{"formula": "MgO", "sg": "Fm-3m", "case": "B on Mg's site, charge 0, spin 1/2, about C3v symmetry, nucleus: B with 3 O at 1.53 Å and 3 Mg at 2.53 Å, part of the defect and with the most spin", "xc": "r²SCAN on HSE06 geometries", "¹¹B quadrupolar coupling constant CQ [MHz]": -1.58, "N↑ − N↓ in the atom's Voronoi cell [electrons]": 0.662}
{"formula": "m-hafnia", "case": "substitutional N impurity at the O site (NO), 3-fold Hf-coordinated O site, mean distance 2.08 Å, total magnetic moment 0 μB for q = +3 and 1 μB for q = +2, metastable configuration for q = +3", "xc": "hybrid DFT (HSE06)", "remark": "one charge is never the lowest (negative U); a lower electronic state was found; from an extrapolated curve; such barriers missed their lab check, and real ones can be far lower", "classical barrier to electron trapping by the defect in charge state +3, from configuration-coordinate curves [eV]": 2.32}
{"formula": "gas-phase reaction SnMe3(SiH3) → SnMe2(SiH3) + Me", "xc": "r²SCAN-D4//PBE0-D3(BJ)", "bond dissociation energy at 298 K (as an enthalpy) [kJ/mol]": 257.8}
{"formula": "reaction H3PO4 + Hf(OH)3(OHf(OH)3) → P(O)(OH)2(OHf(OH)3) + Hf(OH)4 in water", "case": "undissociated solutes at 1 mol L⁻¹ in pure water, no explicit solvent molecules", "xc": "r²SCAN-D4/SMD//B3LYP-D4", "remark": "checked against only a few measurements", "ΔG at 25 °C [kJ/mol]": -17.9}
{"formula": "Al(hfac)(CH3)2 adsorbed on Al-terminated θ-CuAl2(001)", "case": "hfac: hexafluoroacetylacetonate", "xc": "r²SCAN+rVV10//rev-vdW-DF2", "remark": "the same calculation in rev-vdW-DF2 missed its lab check on binding energies", "harmonic ΔG_ads at 200 °C, 10 Pa [eV]": -1.03, "harmonic ΔG_ads at 300 °C, 10 Pa [eV]": -0.70, "harmonic ΔG_ads at 400 °C, 10 Pa [eV]": -0.38}
{"formula": "Si0.5Ge0.5(100)-(2×1), with one F on each dimer atom", "case": "etch step (*Ge)SiF3 + H(g) → *Ge• + SiHF3(g) (H• breaking the last Si-Ge back bond, from the Si side; once the site has reacted with 2 F2), at a site where one Si atom starts bonded to F at 1.56, F at 1.59, F at 1.59, Ge at 2.36 Å, 1.22 nm² cell", "xc": "rev-vdW-DF2//r²SCAN+rVV10", "remark": "r2SCAN+rVV10 missed its lab check on barriers; its electronic state is in doubt; no saddle was found; one random arrangement of the alloy; semilocal DFT tends to lower or remove radicals' barriers; the barrier from the intact adsorbed state is unknown", "overall energy barrier, desorption included (largest energy rise from any state to any later state) [eV]": 0.46}
{"formula": "gaseous W(OMe)", "case": "name: methoxotungsten", "xc": "B2GP-PLYP-D3(BJ)//ωB97X-D3(BJ)", "remark": "not checked against measurements; a ground state's spin is unsure", "vertical ionization energy [eV]": 7.06, "adiabatic IP [eV]": 7.00, "vertical first electron affinity [eV]": 0.46, "EA (adiabatic) [eV]": 0.65}
{"formula": "RuO4 + H2 → RuH(O)3(OH) (addition, gas phase)", "xc": "transition-state theory with Eckart tunneling on ωB97M-V//ωB97X-D3(BJ)", "remark": "not checked against measurements; may be far slower at low pressure", "base-10 logarithm of the high-pressure-limit probability of reaction per collision at 100 °C": -33.7, "base-10 logarithm of the high-pressure-limit probability of reaction per collision at 200 °C": -28.4, "base-10 logarithm of the high-pressure-limit probability of reaction per collision at 300 °C": -24.2, "base-10 logarithm of the high-pressure-limit probability of reaction per collision at 400 °C": -21.1}
{"formula": "monoclinic (P21/c) ZrO2 supercell with 6.25 Y atoms per 100 cation sites and 1.56 compensating vacancies per 100 O sites, with the dopants filling consecutive cation planes stacked along [001] of the polar phase", "case": "Zr30Y2O63 periodic cell, no epitaxial constraint, relaxed lattice", "xc": "DFT (PBEsol)", "average clamped static dielectric constant": 20.2, "average high-frequency dielectric constant ε∞": 5.20, "ε_min^S (static, smallest principal value)": 17.0, "ε2^S (static, ε1^S ≤ ε2^S ≤ ε3^S, principal values)": 20.8, "greatest principal value of the static relative permittivity tensor at zero strain change": 22.7}
{"formula": "the gas-phase reaction CH2CO → CH2 + CO", "xc": "a collision-limit estimate on r²SCAN-D4//PBE0-D3(BJ) with Lindemann falloff", "remark": "not checked against measurements; the products need a change of spin", "log₁₀ kub (s⁻¹), upper bound at T = 300 °C and p(N2) = 100 Pa": -17.9}
{"formula": "[CrO2(O2)(H2O)] (solvent: water)", "case": "roughly trigonal bipyramidal, singlet, ligand bound by 2 O; ligand, in any protonation state: peroxide", "xc": "ωB97M-V/SMD//B3LYP-D4 with no outer waters", "lowest Wiberg bond order from Cr to the ligand's O": 0.65, "highest Wiberg bond order from Cr to the ligand's O": 0.74, "lowest Cr–oxo Wiberg bond index": 1.78, "highest WBI among the Cr–oxo bonds": 1.79, "Cr–O(water) Wiberg bond order": 0.34}
{"formula": "gallium arsenide", "sg": "F-43m, #216", "case": "sheared along [100] on (001), cell otherwise free to relax", "xc": "DFT (PBEsol)", "remark": "the same calculation in r2SCAN missed its lab check", "ideal shear strength τ_max (first peak of true stress vs. strain) [GPa]": 10.1}
{"formula": "bare Ru(0001)", "case": "reaction [C2H5O]* + Ru(chd)(CO)3 → [C2H5O]Ru(chd)(CO)2* + CO (Ru(chd)(CO)3 = tricarbonyl(1,3-cyclohexadiene)ruthenium) at a full inhibitor layer of ethanol (bound by EtOH → C2H5O* + ½ H2; 5.7 per nm²), 1.57 nm² cell", "xc": "rev-vdW-DF2//r²SCAN+rVV10", "remark": "not checked against measurements; a spectator ligand has slipped on or left its metal", "reaction energy to the adsorbed products, relative to the separated reactants [eV]": -0.22, "ΔEr for non-interacting reactants going to non-interacting products [eV]": 1.29}
{"formula": "a (001) superlattice of anatase TiO2 and GeO2", "case": "3 and 1 cation planes in turn, stress-free, space group P-4m2, the ideal anatase cell's axes a ≤ b", "xc": "DFT (PBEsol)", "remark": "the same calculation in r2SCAN+rVV10 missed its lab check", "a-axis soft-mode frequency [cm^-1]": 260, "frequency of the soft mode polarized along b [cm^-1]": 260, "soft-mode frequency (E ∥ c) [cm^-1]": 380, "fractional soft-mode contribution to ε_ion along a": 0.46, "Δε_soft/ε_ion along b": 0.46, "fractional soft-mode contribution to ε_ion along c": 0.13}
{"formula": "the reaction NH3* → NH2* + H* on Mo(110) precovered with 2.7 CH2CHCH2 per nm²", "case": "1.12 nm² cell", "xc": "r²SCAN+rVV10//rev-vdW-DF2", "remark": "the same calculation in rev-vdW-DF2 missed its lab check on clean surfaces' barriers; the barrier may be too high, as the path starts above the reactants' lowest state; any barrier to entering the layer is left out", "ETS − E(gas-phase reactant) [eV]": -0.08}
{"formula": "Ga0.75Sc0.25N (wurtzite), B content 4.17% of cation sites", "case": "cell and ions relaxed to zero stress, single Ga34Sc12B2N48 SQS cell", "xc": "DFT (PBEsol)", "remark": "not checked against measurements", "unit-cell dimension a [Å]": 3.244, "c-axis lattice constant [Å]": 5.147}
{"formula": "CHCHCHCCH adsorbed on the (010) surface of NiSi with mixed Ni/Si termination (lattice parameters b < a < c)", "xc": "rev-vdW-DF2", "sum of net atomic Bader charges over the adsorbate [e]": -2.39, "change in work function due to adsorption of one adsorbate per 1.16 nm² [eV]": -0.54, "highest-frequency harmonic mode of the adsorbate [cm^-1]": 3071}
{"formula": "the 180° domain wall on (11-20) in wurtzite LiI", "case": "the armchair inversion boundary, at +3% biaxial strain across the polar axis", "xc": "r²SCAN+rVV10", "remark": "not checked against measurements; small changes of the gap are unreliable", "calculated bandgap energy (of a single domain, on the supercell's k-mesh) [eV]": 4.79, "calculated bandgap energy (with the walls, on the supercell's k-mesh) [eV]": 4.77, "VBM position relative to the single-domain VBM [eV]": 0.02, "conduction band edge relative to a single domain's [eV]": 0.00}
{"formula": "3C-SiC (space group F-43m) with 1.56% of the C atoms replaced by Ga (7.6×10²⁰ cm⁻³)", "case": "periodic neutral impurities, r2SCAN lattice of the undoped host, spin-orbit coupling neglected", "xc": "TASK on r²SCAN geometries", "remark": "not checked against measurements", "shift of the lowest majority-spin VBM-derived level upon doping [eV]": -0.127, "share of the majority-spin VBM spectral weight carried by the lowest split level [%]": 83, "doping-induced shift of the second-lowest level of the split valence band edge (majority spin) [eV]": 1.096, "VBM spectral weight in the second lowest of its split levels (majority spin) [%]": 14}
{"formula": "reaction CH2C* → CH2* + C* on Si-terminated ZrSi2(021) (axes c < a < b)", "xc": "rev-vdW-DF2", "remark": "this method missed its lab check", "forward activation barrier from the adsorbed reactant [eV]": 1.42}
{"formula": "O-site N dopant in amorphous InGaZnO (In/Ga/Zn = 1/4/1)", "case": "EF = EC, relative to ½N2 and ½O2, O site bonded in the pristine host to Ga at 1.85, 1.90 and 2.13 Å and Zn at 2.20 Å", "xc": "hybrid DFT (HSE06)", "remark": "a learned potential made the glass; not checked against measurements, and a related check on crystals missed; one site in one model", "formation energy in charge state -1 [eV]": 3.60}
{"formula": "the gas-phase reaction SiCl3(OtBu) → SiCl2(OtBu) + Cl", "xc": "ωB97M(2)//PBE0-D3(BJ)", "bond dissociation energy at 298 K (as an enthalpy) [kJ/mol]": 470.4}
{"formula": "melt-quenched amorphous InGaZnO4 (quench rate 3 K/ps)", "case": "Ga atom (bonded to 5 O; to 4 O without the defect; 2.78 Å from the defect) at interstitial H (charge -1; as H on metal; nearest metals In at 1.8 Å, Ga at 2.1 Å, Ga at 2.6 Å, Ga at 2.8 Å and Ga at 2.8 Å)", "xc": "DFT (r2SCAN)", "remark": "not checked against measurements; a learned potential made the glass; usually not the lowest form at this charge; includes a lasting rearrangement of the glass; without the cell's charged background, about 0.2 eV higher per unit of positive charge; with the core hole its sign may differ", "initial-state Ga 1s core-level binding energy shift relative to the Ga average in the defect-free film [eV]": -0.13, "defect-induced initial-state shift in the Ga 1s binding energy of the same atom [eV]": -0.10}
{"formula": "non-crystalline In-Zn oxide of metal composition In:Zn = 1:1", "case": "O atom (bonded to 2 In and 2 Zn; 2.93 Å from the defect) at an O vacancy (charge +2; the missing O was bonded to 3 In; nearest metals In at 1.9 Å, In at 2.1 Å, In at 2.6 Å, Zn at 2.9 Å and Zn at 3.3 Å)", "xc": "DFT (r2SCAN)", "remark": "not checked against measurements; a learned potential made the glass; without the cell's charged background, about 0.2 eV higher per unit of positive charge; with the core hole its sign may differ", "initial-state O 1s core-level binding energy shift relative to the O average in the defect-free film [eV]": 0.14, "defect-induced initial-state shift in the O 1s binding energy of the same atom [eV]": -0.14}